First-principles data

HSE gives the Pb_Al defect (site 3 of 3) in Al2InAg3Se6 (I-4) (1 in every 4 substituted) (remark: doubtful: it includes the strain energy of another functional's geometry) a substitution energy E_sub of 2.42 eV. SevenNet-l3i5 (machine-learned potential) predicts that the C_N defect (site 3 of 4) in Ti5HfN6 (P4/mmm) (1 in every 24 substituted) has a substitution energy E_sub of 1.49 eV. HSE06+D3(BJ) gives the Be_Te defect in InSiTe3 (P-31m) (1 in every 18 substituted) (remark: doubtful: it includes the strain energy of another functional's geometry) a substitution energy E_sub of 2.86 eV. LDA gives the Ga_Sn defect in SnLa4Sb2 (I-42d) (1 in every 4 substituted) (remark: doubtful: it includes the strain energy of another functional's geometry) a substitution energy E_sub of 0.83 eV.